YbPdGa (Pnma)
functional: r2SCAN
shortest Pd–Ga bond length: 2.59 Å
shortest Yb–Pd bond length: 2.93 Å

MgPtAuZn (F-43m)
functional: r2SCAN
shortest Mg–Au bond length: 2.72 Å
shortest Mg–Pt bond length: 2.72 Å
shortest Pt–Zn bond length: 2.72 Å

Hf3Rh2Pd2 (C2/m)
functional: r2SCAN
shortest Hf–Rh bond length: 2.67 Å
shortest Hf–Pd bond length: 2.68 Å

La8Sn5Bi (I-4)
functional: r2SCAN
shortest La–Sn bond length: 3.25 Å
shortest La–Bi bond length: 3.30 Å

ScNi5Al4 (P4/mmm)
functional: r2SCAN
shortest Ni–Al bond length: 2.45 Å
shortest Sc–Ni bond length: 2.75 Å

CeNbN3 (P2_1/m)
functional: r2SCAN
shortest Nb–N bond length: 1.88 Å
shortest Ce–N bond length: 2.25 Å

K2NbI2Br4 (C2/m)
functional: r2SCAN+rVV10
shortest Nb–Br bond length: 2.54 Å
shortest Nb–I bond length: 2.81 Å
shortest K–Br bond length: 3.43 Å

Cs2PaUSe6 (Fm-3m)
functional: r2SCAN+rVV10
shortest U–Se bond length: 2.73 Å
shortest Pa–Se bond length: 2.75 Å
shortest Cs–Se bond length: 3.87 Å

CsBiSnCl6 (P312)
functional: r2SCAN+rVV10
shortest Bi–Cl bond length: 2.72 Å
shortest Sn–Cl bond length: 2.84 Å
shortest Cs–Cl bond length: 3.43 Å

NaSrPaO4 (Imma)
functional: r2SCAN
shortest Pa–O bond length: 2.08 Å
shortest Na–O bond length: 2.36 Å
shortest Sr–O bond length: 2.49 Å

Ni3Sb2S2 (I2_13)
functional: r2SCAN
shortest Ni–S bond length: 2.16 Å
shortest Ni–Sb bond length: 2.62 Å

Y2Ru12Si7 (P-6)
functional: r2SCAN
shortest Ru–Si bond length: 2.28 Å
shortest Y–Si bond length: 3.04 Å

Co4Pt (I4/m)
functional: r2SCAN
nearest-neighbour Co–Co distance: 2.46 Å
shortest Co–Pt bond length: 2.57 Å

CsInGa2Cl8 (P-3)
functional: r2SCAN+rVV10
shortest Ga–Cl bond length: 2.18 Å
shortest In–Cl bond length: 3.15 Å
shortest Cs–Cl bond length: 3.73 Å

Mg3Rh3In (R-3m)
functional: r2SCAN
shortest Mg–Rh bond length: 2.68 Å
shortest Rh–In bond length: 2.69 Å

Co5PdPt6 (Cmmm)
functional: r2SCAN
nearest-neighbour Co–Co distance: 2.60 Å
shortest Co–Pt bond length: 2.62 Å
shortest Pd–Pt bond length: 2.72 Å